Formula  Space group  System  Method  Remark  Result
Ni2ZnSnPb3  Cm  -  PBEsol  -  average volume per atom 20.9 Å3/atom
SrMg<sub>2</sub>Ir<sub>2</sub>  -  film, in (100) orientation,, about 11 Å thick (on the ordered crystal's own axes)  HSE06  -  work function Φ 3.87 eV
ordered Hg<sub>0.5</sub>Zn<sub>0.5</sub>O  I-42d  Hg-site In, 1 in 8  LDA  doubtful: it includes the strain energy of another functional's geometry  substitution energy -2.97 eV
Zr<sub>8</sub>Al<sub>4</sub>CN<sub>3</sub>  P-3m1  -  PBEsol  -  electronic density of states near the Fermi level (within about 0.4 eV) 0.378 states/eV per atom
TiTa<sub>2</sub>Mo<sub>3</sub>  P4/mmm  neutral Ta-site vacancy, 24-atom cell, from the pure elements  PET-OMat-S (machine-learned potential)  -  formation energy E<sub>f</sub> 4.26 eV
CaAlF6  Fm-3m  (001) surface, 8.1 Å film  PBEsol  -  electronic density of states near the Fermi level (within about 0.2 eV) 1.696 states/eV per atom
Cu2FeGe3  Cmmm  -  PET-OMat-S (machine-learned potential)  -  average volume per atom 15.2 Å3/atom
Zr<sub>3</sub>S  Cmcm  -  HSE06  -  theoretical energy gap 0.00 eV
Cs<sub>3</sub>SbTe<sub>3</sub>  R3m  Sb-site Zn, 1 in 4  r2SCAN  -  lattice constant a 12.21 Å; c-axis length 7.822 Å; average distance from the dopant site to its 3 nearest neighbors 2.574 Å; relative change in volume per atom -0.873 %
BiTeSe<sub>4</sub>  P-1  two-dimensional crystal, 2 layers  LDA  doubtful: the cells may differ in a second way, such as a distortion that only some of them made, so their differences needn't come from the stated change  energy of cleavage 0.34 J m-2
Co<sub>2</sub>Si<sub>3</sub>  P-3m1  (0001) slab, 9.3 Å film  LDA  doubtful: a missing or small moment may come from starting with too little spin, or none  electronic density of states near the Fermi level (within about 0.2 eV) 0.695 states/eV per atom
AuAg<sub>2</sub>In  I-4m2  (100) slab, 8.3 Å film  r2SCAN  -  mean nearest-neighbour distance 2.844 Å; film thickness (nucleus to nucleus) 6.875 Å; separation of the closest pair of atoms 2.817 Å